First-principles data

triclinic CaBO3 in P1 by RPA@r2SCAN -> formation energy -2.64 eV/atom
Mo2Ge in P4/nmm by HSE -> formation energy 0.05 eV/atom
monoclinic Ag2Au4In in Cm by r²SCAN -> formation energy -0.12 eV/atom
monoclinic ordered Hf0.5Zr0.5SeTe in Pm by HSE06+D3(BJ) -> formation energy -1.27 eV/atom
monoclinic Hf2ZrSnSe8 in C2/m by HSE (remark: doubtful: it includes the strain energy of another functional's geometry) -> formation energy -1.20 eV/atom
ZnTa2O6 in P42/mnm by GGA-PBEsol -> formation energy -2.58 eV/atom
rhombohedral CaHgO2 in R-3m by GGA-PBEsol -> formation energy -1.81 eV/atom
Ge5SSe4 in C2/m by GGA-PBEsol -> formation energy -0.25 eV/atom
orthorhombic In3SbP3As in Amm2 by HSE -> formation energy -0.10 eV/atom
rhombohedral CaHfN2 in R-3m by SOGGA -> formation energy -0.93 eV/atom
tetragonal Na2ZnSnS4 in I-42m by PET-OMAD-S+D3(BJ) (machine-learned potential) -> formation energy -0.87 eV/atom
MgHg4O5 in I-4 by MACE-MPA-0 (machine-learned potential) -> formation energy -0.81 eV/atom
Ba3V2O8 in R-3m by revTPSS -> formation energy -2.85 eV/atom
orthorhombic TiNb2RuN2 in Imm2 by SevenNet-0 (machine-learned potential) -> formation energy -0.70 eV/atom
rhombohedral AlB4As5 in R3m by PET-OMat-S (machine-learned potential) -> formation energy 0.04 eV/atom
rhombohedral Al5As3Bi2 in R3m by MACE-MPA-0 (machine-learned potential) -> formation energy -0.20 eV/atom
PtAu3 in P4/mmm by TPSS -> formation energy 0.02 eV/atom
triclinic LiAgIn2Se3Te in P1 by PET-MAD-S 1.6 (machine-learned potential) -> formation energy -0.74 eV/atom
Ca2GeSe4 in Ama2 by r2SCAN+SOC (remark: doubtful: it includes the strain energy of another functional's geometry) -> formation energy -1.42 eV/atom
SnPbCd2SeTe3 in Pm by DFT-LDA -> formation energy -0.29 eV/atom
triclinic Na2YKI5Br in P1 by TM (remark: doubtful: it includes the strain energy of another functional's geometry) -> formation energy -1.64 eV/atom
SrCuZn2In in Imm2 by AM05 -> formation energy -0.12 eV/atom
cubic BaSrAgBi in F-43m by AM05 -> formation energy -0.61 eV/atom
monoclinic Ca3AsF3 in P21/m by DFT-LDA -> formation energy -2.96 eV/atom
half-Heusler HfCoBi by GGA-PBEsol -> formation energy -0.42 eV/atom
CaPtF in R-3m by GGA-PBEsol -> formation energy -2.15 eV/atom
tetragonal ordered Cs0.5K0.5MgSb0.75As0.25 in I4mm by r2SCAN+SOC -> formation energy -0.75 eV/atom
cubic Mg6NPSb2 in Fm-3m by r²SCAN -> formation energy -0.65 eV/atom
rhombohedral ordered Mg0.5Hg0.5O in R-3m by GGA-PBEsol -> formation energy -1.60 eV/atom
cubic NbRuCu4 in F-43m by SevenNet-0 (machine-learned potential) -> formation energy 0.05 eV/atom
WRu in P4/nmm by DFT-LDA -> formation energy 0.13 eV/atom
orthorhombic TiV2Sb in Ama2 by revTPSS (remark: doubtful: it includes the strain energy of another functional's geometry) -> formation energy -0.33 eV/atom